Computed values

formula; space group; functional; bulk modulus [GPa]
Ca2BiI; C2/c; r²SCAN; 27
NiTe3; C2/m; r2SCAN+rVV10; 43
La3CuSiSe7; P6_3; r2SCAN+rVV10; 59
BaGe4O9; Pnc2; r²SCAN; 97
alpha-LiFeO2-type LiInO2; -; r2SCAN+rVV10; 113
NaCaSn3GeAs4; Pm; r2SCAN+rVV10; 48
Ni8O9; P-31m; r2SCAN+U; 183
Lu2NiAl; Fm-3m; r²SCAN; 86
Nb15VAl7SiC8; P3m1; r²SCAN; 188
CsSbN2; Pbca; r2SCAN+rVV10; 72
BiSb3O6; P4_332; r2SCAN+rVV10; 30
NiCuGa3; P3m1; r²SCAN; 125